(101) face of alpha-cristobalite SiO₂ carrying 4.9 hydroxyls per square nanometre as single silanols, I atom (in a molecule with no bond to the surface; bonded to 5 F) of intact adsorbed IF5, coverage 0.61 × 10¹⁴ cm⁻² by HSE06 ΔSCF on r²SCAN+rVV10 geometries (remark: its lab check passed, but had no case like this) → I 3d5/2 BE (vs. E_vac of the adsorbate-free surface, one-point calibration to experiment) 632.55 eV
clean m-ZrO₂(1̄11), I atom (bonded to Si, and to Zr of the surface) of intact adsorbed SiH2I2, coverage 0.75 × 10¹⁴ cm⁻² by HSE06 ΔSCF on r²SCAN+rVV10 geometries (remark: its lab check passed, but had no case like this; partly dissociated, with a bond stretched by over 18%; at best metastable, as a reacted form is lower) → I 3d5/2 BE (vs. E_vac of the adsorbate-free surface, one-point calibration to experiment) 625.08 eV
clean (010)-oriented NiSi surface (Pnma convention, b shorter than a and c), I atom (bonded to Si, and to 2 Ni of the surface) of intact adsorbed SiI4, coverage 0.89 × 10¹⁴ cm⁻² by PBEsol ΔSCF on r²SCAN+rVV10 geometries (remark: its lab check passed, but had no case like this; the thin slab distorts; the surface is metastable, as it has a lower form; partly dissociated, with a bond stretched by over 18%; at best metastable, as a reacted form is lower) → I 3d5/2 core-level binding energy (CLBE, Fermi-level reference, aligned to one measured peak) 619.52 eV
bare Co(0001), I atom (bonded to Hf, and to 3 Co of the surface) of intact adsorbed HfI4, coverage 1.19 per nm² by RPBE ΔSCF on r²SCAN+rVV10 geometries (remark: its lab check passed, but had no case like this) → I 3d5/2 core-level binding energy (CLBE, Fermi-level reference, aligned to one measured peak) 620.01 eV